Simulation summary

## Li2SrO2 (Pnma, No. 62), gap: HSE06
the Bethe-Salpeter equation (on r2SCAN's bands) results
lowest singlet exciton binding energy from the Bethe–Salpeter equation: 0.653 eV
first bright exciton energy above S_1: 299 meV
energy of the first non-dark singlet exciton relative to the lowest singlet: 299 meV
total oscillator strength f_tot of the first bright exciton: 0.20 per nm³
polarization-maximized oscillator strength of the lowest bright excitonic transition: 0.6 per nm³
E(S_1) − E(T_1): 28.6 meV